We ran DD-PBE0 on HSE06 geometries on a Ru_Ge center in Ge (germanium) (at the measured lattice, charge -1, spin 1/2, about C3v symmetry, nucleus: Ge with 4 Ge at 2.44 to 2.45 Å, 8.08 Å from the atom with the most spin, mean of 3 alike) (remark: sensitive to the k-mesh) and found that its site spin magnetisation (Voronoi-cell integration) is 0.008 electrons.